At the PBEsol+SOC level, the Y$_{La}$ defect in rhombohedral perovskite LaGaO$_{3}$ (1 of 6 replaced) shows a calculated largest energy gap near the Fermi level of 3.756 eV and a calculated energy gap between occupied and unoccupied states of 3.756 eV. When undoped LaGaO3 (orthorhombic perovskite, Pnma) is measured, the band gap is 4.4 eV. At the DFT-HSE06 level, the Be$_{Mg}$ defect (4-fold site) in majindeite (Mg$_{2}$Mo$_{3}$O$_{8}$) (1 of 4 replaced) (remark: doubtful: this method may have relaxed the cell to another structure than the given one) shows a calculated largest energy gap near the Fermi level of 1.917 eV and a calculated energy gap between occupied and unoccupied states of 1.917 eV. According to DFT-r2SCAN, the Hf$_{W}$ defect in tetragonal BaWO$_{4}$ (1 of 4 replaced) has a calculated largest energy gap near the Fermi level of 3.974 eV and a calculated energy gap between occupied and unoccupied states of 0.447 eV. According to r2SCAN+D3(BJ), CaY$_{2}$Se$_{4}$ in P2/m, no. 10 has a calculated largest energy gap near the Fermi level of 1.540 eV and a calculated energy gap between occupied and unoccupied states of 1.540 eV.